ordered Zn0.5Cd0.5S0.25Se0.5Te0.25 (space group Amm2, no. 38) by Stillinger-Weber (force field) -> G_Hill 31.84 GPa, Young's modulus (Voigt–Reuss–Hill average) 81.96 GPa, largest normal-mode wavenumber at the simulation cell's Brillouin-zone center 403.4 cm^-1, E_mix (ref. Cd4SSe2Te and Zn4SSe2Te, both Amm2) 17.39 meV/atom, Poisson's ratio (Voigt–Reuss–Hill average) 0.287, aggregate compressional wave velocity VP 4.441 km s⁻¹